Simulation summary

Q: What does r²SCAN+rVV10 give for free-OH-terminated a-SiO2 with 5.5 HCl/nm² adsorbed (rearranged structure) (1.45 nm² supercell) (remark: a rebuilt layer, which a real surface needn't reach; from a provisional projection; one patch of a glass that a learned potential made)?
A: The mean H-O ICOHP (added H bonded to 1 O) is -8.88 eV.